Simulation summary

Within r2SCAN, trigonal W₃VS₄Se₄ (P3m1) is found to have a DOS near EF (about ±0.4 eV) of 0.105 states/eV per atom, a spin polarization P close to the Fermi level of -41.65 % and a largest on-site spin moment of 0.962 μ_B.
A neutral Y-on-Ir antisite defect (next to 3 Y and 6 Zn) in trigonal YIrZn (P31m) (calculated in a cell of 27 atoms) was studied in HSE06, where its DOS near EF (about ±0.4 eV) equals 0.489 states/eV per atom.
Within PBEsol, HfZrAu2 (P4mm) is found to have a DOS near EF (about ±0.4 eV) of 0.515 states/eV per atom, a G_Hill of 67.52 GPa, an E_Hill of 176.2 GPa, an elastic stiffness coefficient c11 of 203.5 GPa, an elastic stiffness coefficient c12 of 125.3 GPa and an elastic stiffness coefficient c13 of 119.3 GPa.
Within GFN1-xTB (tight binding), a neutral Se vacancy (site 3 of 6) in trigonal TiMo₂Se₆ (P3m1) (calculated in a cell of 36 atoms) (remark: doubtful: it relaxed to a cell whose proportions differ from the given one's by over 8%) is found to have a DOS near EF (about ±0.4 eV) of 0.555 states/eV per atom.
Pd substituting for Ir in hexagonal IrAl₃ (P6₃/mmc) (12.5% Pd doping) was studied in HSE06, where its DOS near EF (about ±0.4 eV) equals 0.190 states/eV per atom.
A neutral N vacancy (site 4 of 5) in triclinic In₄Ga₂N₅As (P1) (calculated in a cell of 24 atoms) was studied in PBEsol, where its DOS near EF (about ±0.4 eV) equals 0.173 states/eV per atom.
Mg2MnCoNi4N2 (I4/mmm) was studied in SCAN (remark: not the ground state), where its DOS near EF (about ±0.4 eV) equals 0.505 states/eV per atom, its spin polarization P close to the Fermi level equals -22.20 % and its largest on-site spin moment equals 3.304 μ_B.
Within r2SCAN, Rh substituting for Nb in B1 niobium carbide (1/27 substitution) is found to have a DOS near EF (about ±0.4 eV) of 0.393 states/eV per atom.
Within HSE06, Al substituting for Pd (site 2 of 2) in D022 NbPd₃ (I4/mmm) (1/27 substitution) is found to have a DOS near EF (about ±0.4 eV) of 0.405 states/eV per atom.
Within MS1, TaPt12Al3 (P4/mmm) is found to have a DOS near EF (about ±0.4 eV) of 0.420 states/eV per atom.
Within r²SCAN+rVV10, La substituting for Y in orthorhombic YNiGe (Pnma) (1/8 substitution) is found to have a DOS near EF (about ±0.4 eV) of 0.559 states/eV per atom.
A neutral C interstitial in Ca2Pd3Au (R-3m) (24-atom cell) was studied in HSEsol, where its DOS near EF (about ±0.4 eV) equals 0.287 states/eV per atom.
A neutral Mn vacancy (next to 8 Mn) in cubic Mn₁₁Si₅ (Pm3̄m) (calculated in a cell of 32 atoms) was studied in PBEsol, where its DOS near EF (about ±0.4 eV) equals 0.995 states/eV per atom, its spin polarization P close to the Fermi level equals 6.80 %, its M_tot per cell equals 21.54 μ_B and its largest on-site spin moment equals 2.070 μ_B.
Within MGGAC, Ru substituting for Ir in tetragonal TaIr₂Cu (I4/mmm) (1/16 substitution) is found to have a DOS near EF (about ±0.4 eV) of 0.540 states/eV per atom.
Within HSE06, Pb substituting for Pt (next to 11 Fe and 1 Mn) in monoclinic MnFe₈Pt₃ (P2/m) (1/6 substitution) (remark: not the ground state) is found to have a DOS near EF (about ±0.4 eV) of 0.308 states/eV per atom, a spin polarization P close to the Fermi level of -40.37 %, a M_tot per cell of 57.58 μ_B and a largest on-site spin moment of 3.967 μ_B.
Within r²SCAN+rVV10, a neutral Ni vacancy in tetragonal Hf₄NiAl (P4/mcc) (calculated in a cell of 24 atoms) is found to have a DOS near EF (about ±0.4 eV) of 1.092 states/eV per atom.
Within OFR2, Sc substituting for Al (6-fold site) in trigonal Cu₂Al₃ (P3̄m1) (1/27 substitution) is found to have a DOS near EF (about ±0.4 eV) of 0.300 states/eV per atom.
Ni substituting for Al (site 3 of 4) in rhombohedral CaY₃Al₈ (R3m) (1/32 substitution) was studied in r2SCAN, where its DOS near EF (about ±0.4 eV) equals 0.526 states/eV per atom.
Within HSE06, Fe substituting for Co in Sc2Ru3Co (R-3m) (1 in 4) is found to have a DOS near EF (about ±0.4 eV) of 0.479 states/eV per atom, a spin polarization P close to the Fermi level of -19.90 %, a M_tot per cell of 3.617 μ_B and a largest on-site spin moment of 3.240 μ_B.
Within r2SCAN, a neutral Ni vacancy (site 1 of 5) in orthorhombic Ni₈Ge₃Si (Imm2) (calculated in a cell of 36 atoms) is found to have a DOS near EF (about ±0.4 eV) of 0.536 states/eV per atom.
Within r²SCAN+rVV10, a neutral Nb-on-Cr antisite in Nb2Cr (I4/mmm) (27-atom cell) is found to have a DOS near EF (about ±0.4 eV) of 1.062 states/eV per atom.
Hg substituting for In in HfPdIn (P31m) (1 in 9) was studied in OFR2, where its DOS near EF (about ±0.4 eV) equals 0.476 states/eV per atom.
Within r2SCAN, a neutral Nb-on-Ru antisite defect (13-fold site) in tetragonal NbRu₃Si₂ (P4/mmm) (calculated in a cell of 24 atoms) is found to have a DOS near EF (about ±0.4 eV) of 0.454 states/eV per atom.
A neutral Ru vacancy (site 1 of 2) in hexagonal VWRu₆ (P6̄m2) (calculated in a cell of 24 atoms) was studied in HSEsol, where its DOS near EF (about ±0.4 eV) equals 0.751 states/eV per atom.
monoclinic NbCrS₅ (P2₁/m) was studied in HSE06, where its DOS near EF (about ±0.4 eV) equals 0.158 states/eV per atom, its spin polarization P close to the Fermi level equals 46.32 % and its largest on-site spin moment equals 2.870 μ_B.
Si substituting for Ga in TiNb6Ga (Amm2) (1 in 4) was studied in N12, where its DOS near EF (about ±0.4 eV) equals 1.081 states/eV per atom.
Within r2SCAN, Pt substituting for Ni in orthorhombic Ir₂NiCu₂Al₃ (Cmm2) (1/4 substitution) is found to have a DOS near EF (about ±0.4 eV) of 0.441 states/eV per atom.
Within PBEsol, Ru substituting for Y in YB6 (Pm-3m) (1 in 8) is found to have a DOS near EF (about ±0.4 eV) of 0.117 states/eV per atom.
monoclinic BaSrRu₂Ir₂O₁₂ (C2) was studied in PBEsol, where its DOS near EF (about ±0.4 eV) equals 0.541 states/eV per atom, its spin polarization P close to the Fermi level equals 10.45 %, its largest on-site spin moment equals 0.762 μ_B and its enthalpy of mixing ΔH_mix from the P312 end members SrRuIrO₆ and BaRuIrO₆ equals 4.125 meV per atom.
Within HSE06, monoclinic Sr₆AuN (C2/m) is found to have a DOS near EF (about ±0.4 eV) of 0.619 states/eV per atom.
Within PBEsol, hexagonal Y₂Co₁₂P₇ (P6̄) is found to have a DOS near EF (about ±0.4 eV) of 0.701 states/eV per atom, a spin polarization P close to the Fermi level of -7.55 % and a largest on-site spin moment of 0.703 μ_B.
A neutral Mn vacancy (next to 4 Mn and 8 Pd) in tetragonal Mn₃Pd₄Zn (I4/mmm) (calculated in a cell of 32 atoms) was studied in r2SCAN, where its DOS near EF (about ±0.4 eV) equals 0.286 states/eV per atom, its spin polarization P close to the Fermi level equals -1.66 %, its M_tot per cell equals 4.64 μ_B and its largest on-site spin moment equals 4.270 μ_B.